Computed values

compound  system  theory  remark  mean energy of reaction for building up this coverage from zero [eV]
Si0.5Ge0.5(100)-(2×1), with one H on each dimer atom, after adsorbing 13.1 O per nm²  reaction H2O(g) → O(surface) + H2(g), 1.23 nm² cell  r²SCAN+rVV10  this method missed its lab check on metals; a rebuilt layer, which a real surface needn't reach; one random arrangement of the alloy  -1.38